- Ga$_{2}$O$_{3}$ with an amorphous structure, O atom (bonded to 3 Ga; 2.55 Å from the defect) (the lower in coupling of 2 such) at an O vacancy holding one H (charge -1; as H on metal; the missing O was bonded to 3 Ga; nearest metals Ga at 1.6 Å, Ga at 1.9 Å, Ga at 2.4 Å, Ga at 3.2 Å and Ga at 3.5 Å): LAK on r²SCAN geometries (remark: such values missed their lab check; a learned potential made the glass; metals trap two of the electrons, and in HSE06 such forms are almost never as stable as charge +1) quadrupole coupling C_Q of ¹⁷O 5.59 MHz
- neutral complex [In(SO$_{4}$)(OH)(H$_{2}$O)$_{4}$] in water, octahedral, singlet, ligand bound by 1 sulfuryl O; ligand, in any protonation state: sulfate: B3LYP-D4/C-PCM with no outer waters O-H bond length of the most positive H 0.973 Å, zero-point energy 338.9 kJ/mol, coordination number of In 6
- Rh in Fm-3m, chlorine hopping between interstitial positions: r²SCAN+rVV10 + harmonic transition-state theory on rescaled r²SCAN geometries and vibrations (remark: not checked against measurements; the small cell strains the interstitial, raising its energy; the small cell strains the saddle, raising its energy; most of the impurity would be trapped at vacancies, so a measured diffusivity would be lower) log10 of the diffusivity in m²/s (100 °C) -24.6, log10 of the diffusivity in m²/s (400 °C) -16.4, log10 of the diffusivity in m²/s (800 °C) -12.6, activation energy of diffusion (Arrhenius slope at 400 °C) 1.36 eV, log10 of the diffusion prefactor D0 in m²/s (400 °C) -6.2
- alpha-quartz SiO2 in P3221, F on O's site next to Zr on Si's site, charge +1, C1 symmetry, local vibrational mode: the only one, mainly a stretch of Si-F, in a phonon gap: r2SCAN (remark: its lab check passed, but had no case like this) harmonic wavenumber 933 cm-1